First-principles data

Within HSEsol, an iron-for-iridium substitution (FeIr) in Cu3Au-type TiIr3 (1 in 24) is found to have a density of states within about 0.4 eV of the Fermi level of 0.472 states/eV per atom, a spin polarisation near the Fermi level of 0.18 %, a net spin moment of the cell of 3.092 μB and a largest spin moment on one atom of 3.407 μB.
ZnCrNiO4 in Imma was studied in r²SCAN, where its density of states within about 0.4 eV of the Fermi level equals 0.350 states/eV per atom, its spin polarisation near the Fermi level equals 99.80 % and its largest spin moment on one atom equals 2.321 μB.